{"compound": "TaMn4Ru", "space_group": "#216", "system": "under biaxial strain of +1% in the (111) plane", "method": "MACE-MPA-0 (machine-learned potential)", "volume [Å³/atom]": 12.6}
{"compound": "Sr2RuCuSi2", "space_group": "#115", "method": "PET-MAD-S 1.6 (machine-learned potential)", "volume [Å³/atom]": 23.7}
{"compound": "ordered Mg0.5Zn0.5O", "space_group": "#186", "system": "under 1.5 GPa", "method": "PET-MAD-S 1.6 (machine-learned potential)", "volume [Å³/atom]": 11.7}
{"compound": "RbVBr6", "space_group": "#12", "method": "N12", "volume [Å³/atom]": 36.1}